Computed values

α-cristobalite SiO₂(101) surface with 4.9 single silanol groups per nm², band of the antisymmetric N-C stretch of CH3 bonded to N (mixed with the rock of CH3 bonded to N; the lower in wavenumber of 2 such; one mode per cell) at the reacting site after the step O-Mo(NMe2)3* → O-MoH(NMe2)2* + MeN=CH2 (earlier: Mo(NMe2)4 binds at O-H and loses NMe2 as HNMe2), 1.6 nm² cell; PBEsol (remark: such values missed their lab check in r2SCAN+rVV10; the product may have lower forms); harmonic normal-mode frequency: 986 cm⁻¹